First-principles data

DFT (r2SCAN) run on F2Sr in Fm-3m, C1 (fluorite) structure, fully relaxed tensile deformation in the [100] direction finished: true axial stress σt under 1% tensile strain = 1.01 GPa, true axial stress σt under 2.5% tensile strain = 2.51 GPa, true axial stress σt under 5% tensile strain = 5.01 GPa, true axial stress σt under 7.5% tensile strain = 7.53 GPa, true axial stress σt under 10% tensile strain = 10.0 GPa, true axial stress σt under 12.5% tensile strain = 12.6 GPa
RPBE run on Ru in P63/mmc, ordered alloy with Ga substituting for 1 of 16 Ru atoms, charge-neutral Ru15Ga cell with P-6m2 symmetry, under [0001] uniaxial tensile stress, remaining stresses zero finished: true axial stress σt under 15% tensile strain = 27.9 GPa
DFT (r2SCAN) run on Al3Pd2 in P-3m1, D5₁₃ structure, uniaxial tension along [2-1-10], all other stress components relaxed (remark: past the first instability in r2SCAN) finished: true axial stress σt under 15% tensile strain = 19.8 GPa, true axial stress σt under 17.5% tensile strain = 20.9 GPa, true axial stress σt under 20% tensile strain = 21.3 GPa, true axial stress σt under 22.5% tensile strain = 21.3 GPa, true axial stress σt under 25% tensile strain = 21.0 GPa, true axial stress σt under 27.5% tensile strain = 20.5 GPa
RPBE run on VAl3 in I4/mmm, D022 structure, in tension along [001], other stresses relaxed (remark: past the first instability in r2SCAN) finished: true axial stress σt under 17.5% tensile strain = 25.6 GPa, true axial stress σt under 20% tensile strain = 26.8 GPa, true axial stress σt under 22.5% tensile strain = 27.4 GPa, true axial stress σt under 25% tensile strain = 27.6 GPa, true axial stress σt under 27.5% tensile strain = 27.4 GPa, true axial stress σt under 30% tensile strain = 26.8 GPa
DFT (PBEsol) run on Mo in Im-3m, ordered alloy with Ir substituting for 1 of 16 Mo atoms, Mo15Ir cell in Pm-3m, no net charge, uniaxial-stress tension in [100], other stress components zero finished: true axial stress σt under 12.5% tensile strain = 23.0 GPa, true axial stress σt under 15% tensile strain = 19.8 GPa
DFT (r2SCAN) run on HfN in Fm-3m, under uniaxial tension along [111], all other stress components relaxed finished: true axial stress σt under 1% tensile strain = 3.44 GPa, true axial stress σt under 2.5% tensile strain = 8.46 GPa, true axial stress σt under 5% tensile strain = 16.3 GPa, true axial stress σt under 7.5% tensile strain = 24.1 GPa, true axial stress σt under 10% tensile strain = 32.0 GPa, true axial stress σt under 12.5% tensile strain = 39.9 GPa
DFT (PBEsol) run on NiSi in Pnma, MnP-type structure, axes b < a < c, in uniaxial strain normal to (010), lateral lattice held (remark: not well converged with the k-mesh, so an early peak may not be real; past the first instability in r2SCAN) finished: true axial stress σt under 31.5% tensile strain = 36.6 GPa, true axial stress σt under 33% tensile strain = 36.6 GPa, true axial stress σt under 36% tensile strain = 36.1 GPa, true axial stress σt under 39% tensile strain = 34.8 GPa
RPBE run on O2Ti in P42/mnm, rutile type, tensile loading in the [100] direction, transverse and shear stresses relaxed finished: true axial stress σt under 1% tensile strain = 1.44 GPa
DFT (PBEsol) run on NZr in Fm-3m, relaxed [111] tensile loading at a fixed hydrostatic pressure of 8 GPa, with the pressurized crystal as the stress and strain reference finished: true axial stress σt under 15% tensile strain = 50.6 GPa, true axial stress σt under 17.5% tensile strain = 58.5 GPa, true axial stress σt under 20% tensile strain = 65.9 GPa
DFT (PBEsol) run on GeTe in R3m, polar rhombohedral structure, in uniaxial strain normal to (10-10), lateral lattice held (remark: past the peak, where the crystal may have given way) finished: true axial stress σt under 1.88% tensile strain = 0.76 GPa
DFT (PBEsol) run on AsB in F-43m, relaxed [100] tensile loading at a fixed hydrostatic pressure of 8 GPa, with the pressurized crystal as the stress and strain reference finished: true axial stress σt under 1% tensile strain = 2.71 GPa, true axial stress σt under 2.5% tensile strain = 6.78 GPa, true axial stress σt under 5% tensile strain = 13.7 GPa, true axial stress σt under 7.5% tensile strain = 20.5 GPa, true axial stress σt under 10% tensile strain = 27.2 GPa, true axial stress σt under 12.5% tensile strain = 33.6 GPa
DFT (PBEsol) run on Al2Cu in I4/mcm, C16 phase, under uniaxial tensile stress along [001] finished: true axial stress σt under 1% tensile strain = 1.54 GPa, true axial stress σt under 2.5% tensile strain = 3.49 GPa, true axial stress σt under 5% tensile strain = 6.14 GPa, true axial stress σt under 5.6% tensile strain = 6.43 GPa, true axial stress σt under 6.2% tensile strain = 6.52 GPa
DFT (r2SCAN) run on Rh in Fm-3m, under uniaxial strain perpendicular to (110), in-plane lattice parameters fixed (remark: run without spin, though a magnetic state lies lower at the highest stress; past the first instability in r2SCAN) finished: true axial stress σt under 12% tensile strain = 31.8 GPa, true axial stress σt under 15% tensile strain = 33.7 GPa, true axial stress σt under 18% tensile strain = 34.5 GPa, true axial stress σt under 21% tensile strain = 34.6 GPa, true axial stress σt under 24% tensile strain = 34.5 GPa, true axial stress σt under 27% tensile strain = 34.6 GPa
DFT (PBEsol) run on CoAl in Pm-3m, in tension along [221], other stresses relaxed (remark: past the first instability in r2SCAN) finished: true axial stress σt under 17.5% tensile strain = 29.7 GPa, true axial stress σt under 20% tensile strain = 30.3 GPa, true axial stress σt under 22.5% tensile strain = 30.6 GPa, true axial stress σt under 25% tensile strain = 30.5 GPa, true axial stress σt under 27.5% tensile strain = 30.1 GPa, true axial stress σt under 30% tensile strain = 29.2 GPa
DFT (PBEsol) run on W in Im-3m, ordered alloy with La substituting for 1 of 16 W atoms, W15La cell in Pm-3m, no net charge, uniaxial-stress tension in [100], other stress components zero finished: true axial stress σt under 1% tensile strain = 3.81 GPa, true axial stress σt under 2.5% tensile strain = 9.00 GPa, true axial stress σt under 5% tensile strain = 16.1 GPa, true axial stress σt under 7.5% tensile strain = 21.4 GPa, true axial stress σt under 8.8% tensile strain = 23.2 GPa, true axial stress σt under 10% tensile strain = 24.2 GPa
DFT (r2SCAN) run on W5Si3 in I4/mcm, W5Si3-type structure, in tension along [110], other stresses relaxed (remark: past the first instability in r2SCAN) finished: true axial stress σt under 12.5% tensile strain = 27.8 GPa, true axial stress σt under 15% tensile strain = 28.3 GPa, true axial stress σt under 17.5% tensile strain = 28.1 GPa, true axial stress σt under 20% tensile strain = 26.1 GPa